[DFT-PBEsol] Y2Ni3TiGe4 [P-4m2], substitutional Pd impurity at the Ni site (8-fold site), sublattice concentration 1/12: density of states within about 0.4 eV of the Fermi level = 0.508 states/eV per atom
[DFT-PBEsol] CoPt9Ni2 [P4/mmm]: density of states within about 0.4 eV of the Fermi level = 1.392 states/eV per atom, spin polarisation near the Fermi level = -30.59 %, largest spin moment on one atom = 1.998 μB
[SOGGA] MgLi3 [Pm-3m]: density of states within about 0.4 eV of the Fermi level = 0.431 states/eV per atom
[DFT-r2SCAN] Ti2Ag [I4/mmm], substitutional Sn impurity at the Ti site, sublattice concentration 1/18: density of states within about 0.4 eV of the Fermi level = 0.733 states/eV per atom